{"compound": "Fe2CoPt", "space_group": "Cmcm, orthorhombic", "method": "LDA", "magnetic moment per atom [μB/atom]": 1.8}
{"compound": "W3RuN4", "space_group": "P3m1, trigonal", "method": "PET-OMat-S (machine-learned potential)", "lowest q = 0 optical phonon frequency ν_opt (minus sign if imaginary) [cm^-1]": 42.77}
{"compound": "CoCu", "space_group": "Cm, monoclinic", "method": "PBEsol", "DOS within ~0.2 eV of EF [states/eV per atom]": 0.979, "degree of spin polarisation around EF [%]": -64.56, "maximum spin magnetic moment on a single atom [Bohr magnetons]": 1.550}
{"compound": "CdZnW2O8", "space_group": "P2, monoclinic", "system": "+2.4% [100] uniaxial strain, lateral dimensions fixed", "method": "PBEsol", "mean nearest-neighbor separation [angstrom]": 1.901, "shortest Zn–X distance (X in the first shell) [angstrom]": 2.060, "longest Zn–X distance (X = first-shell neighbor) [angstrom]": 2.363}
{"compound": "Ti2WMoSi4", "space_group": "Pmm2, orthorhombic", "system": "ε_biax = -1.5% in the (001) plane", "method": "r2SCAN", "DOS within ~0.2 eV of EF [states/eV per atom]": 0.394}
{"compound": "tetragonal ruthenium sesquisilicide", "system": "ε_biax = +0.75% in the (001) plane", "method": "PBEsol", "hole effective mass (harmonic mean over directions) [mₑ]": 0.398, "energy difference ΔE with respect to the unstrained lattice [meV atom⁻¹]": 1.824, "mean in-plane stress σ∥ (positive = tensile) [GPa]": 2.947, "measured": "unstrained Ru2Si3 (orthorhombic, Pbcn): hole mass 7.5 m_e (Hall mobility and Seebeck)"}
{"compound": "Ga4AlAs5", "space_group": "Cm, monoclinic", "method": "GFN1-xTB (tight binding)", "V/N [Å3/atom]": 24}
{"compound": "GaAl5N6", "space_group": "P31m, trigonal", "method": "RPBE+D3", "computed smallest direct gap [eV]": 3.671}
{"compound": "Mg2TlInH6", "space_group": "P4/mmm", "system": "+2.4% biaxial strain in the (100) plane", "method": "HSE06@PBE", "computed bandgap energy [eV]": 0.6}
{"compound": "VMnFe4", "space_group": "P-6m2, hexagonal", "method": "MACE-MPA-0 (machine-learned potential)", "remark": "without LO-TO splitting", "highest-frequency Γ mode without LO–TO splitting [cm^-1]": 292}
{"compound": "MgZnO2", "space_group": "P3m1, trigonal", "system": "P3m1 configuration, 12% heteroatomic pairs", "method": "SevenNet-0 (machine-learned potential)", "formation energy [eV atom⁻¹]": -2.1}
{"compound": "TiPtSi2", "space_group": "Pmn21", "system": "-1% biaxial strain in the (100) plane", "method": "PBE", "longest Ti–X distance (X = first-shell neighbor) [angstrom]": 3.104, "lattice strain perpendicular to the (100) planes [%]": 1.153}
{"compound": "corundum-type gallium oxide", "system": "ε_biax = +2% in the (0001) plane", "method": "HSE06@PBE", "computed smallest direct gap [eV]": 4.070, "measured": "unstrained Ga2O3 (corundum, R-3c): smallest direct gap 5.32 eV"}
{"compound": "rocksalt cesium chloride", "space_group": "Fm-3m, cubic", "system": "ε_biax = +1% in the (001) plane", "method": "PBEsol", "crystallographic density Dx [g/cc]": 3.346, "mean nearest-neighbor separation [angstrom]": 3.440, "shortest Cs–X distance (X in the first shell) [angstrom]": 3.440, "longest Cs–X distance (X = first-shell neighbor) [angstrom]": 3.485, "lattice strain perpendicular to the (001) planes [%]": -0.292, "measured": "unstrained CsCl (halite type, Fm-3m): density 3.23 g/cm³ (high-temperature phase)"}
{"compound": "GdHgPb", "space_group": "P63/mmc", "method": "PBEsol", "remark": "doubtful", "DOS within ~0.2 eV of EF [states/eV per atom]": 0.497, "degree of spin polarisation around EF [%]": -14.78}
{"compound": "B1 mercury telluride", "method": "MACE-MPA-0 (machine-learned potential)", "formation energy [eV atom⁻¹]": 0.0, "measured": "HgTe (cubic, F-43m): formation enthalpy -32.2 kJ/mol (298 K)"}
{"compound": "DyLaRu6C4", "space_group": "P6/mmm, hexagonal", "system": "+3.6% (11-20) biaxial strain, out-of-plane dimension fixed", "method": "PBE", "DOS within ~0.4 eV of EF [states/eV per atom]": 0.785, "degree of spin polarisation around EF [%]": -38.93, "maximum spin magnetic moment on a single atom [Bohr magnetons]": 4.679, "mean in-plane stress σ∥ (positive = tensile) [GPa]": 17.32}
{"compound": "PdNi3Ge2Si2", "space_group": "Pm, monoclinic", "method": "TPSS", "remark": "doubtful: it includes the strain energy of another functional's geometry", "formation energy [eV atom⁻¹]": -0.4}
{"compound": "ε-FeSi", "space_group": "P213", "system": "at 4 GPa", "method": "PBE", "lowest q = 0 optical phonon frequency ν_opt (minus sign if imaginary) [cm^-1]": 212.2}
{"compound": "In2Al2As3Sb", "space_group": "Pm", "method": "PBEsol", "me* [mₑ]": 0.04}
{"compound": "monoclinic GaAlO3", "space_group": "C2/m", "method": "PET-MAD-S 1.6 (machine-learned potential)", "V/N [Å3/atom]": 10}
{"compound": "Y3ScIn2N6", "space_group": "Pmmm, orthorhombic", "method": "PBEsol", "V/N [Å3/atom]": 13}
{"compound": "YSiGeNbO8", "space_group": "I-4m2, tetragonal", "method": "r2SCAN", "V/N [Å3/atom]": 11}
{"compound": "stannite copper zinc germanium sulfide", "space_group": "I-42m, tetragonal", "method": "optB88-vdW", "remark": "doubtful: it includes the strain energy of another functional's geometry", "formation energy [eV atom⁻¹]": -0.6}